Task: estimate the a dielectric-dependent hybrid + SOC result for the interface of β-Ga1.75In0.25O3 with β-Ga0.75Al1.25O3 on β-Al0.5Ga1.5O3(010).
Answer: conduction-band edge of β-Ga0.75Al1.25O3 above that of β-Ga1.75In0.25O3 1.59 eV, theoretical band gap of β-Ga1.75In0.25O3 4.89 eV and theoretical band gap of β-Ga0.75Al1.25O3 6.53 eV

Task: estimate the r²SCAN+rVV10 result for orthorhombic GeSe (100) with a cubic KBr (100) overlayer.
Answer: interfacial work of separation 0.293 J/m², shortest distance across the interface 3.31 Å and potential step due to the interface dipole -0.527 eV